Calculated properties

Formula & Functional & Remark & Result \\
\hline
tetragonal InGaAs₂(112) [zincblende (110)] with a MAX-phase Zr₂InN(0001) overlayer & r2SCAN+rVV10 & this method failed a lab check: work of separation & ideal work of separation (W_sep) 2.83 J m⁻² \\
tetragonal CuGaS₂(110) with a cubic GaP(110) overlayer & r2SCAN+rVV10 & - & ideal work of adhesion 1.69 J m⁻²; smallest atom-to-atom distance between the two slabs 2.22 Å; dipole at the interface -0.11 eV \\
orthorhombic Sr₂In₂O₅(100) with a tetragonal AgAlS₂(101) overlayer & r2SCAN+rVV10 & - & ideal work of separation (W_sep) 1.85 J m⁻²; shortest nearest-neighbour distance across the interface 1.73 Å; interfacial dipole energy 0.53 eV \\
cubic Rb₂Te(111) with a rhombohedral MnTiO₃(0001) overlayer & r2SCAN+rVV10 & - & ideal work of separation (W_sep) 0.56 J m⁻²; shortest nearest-neighbour distance across the interface 2.77 Å; interfacial dipole energy 1.18 eV \\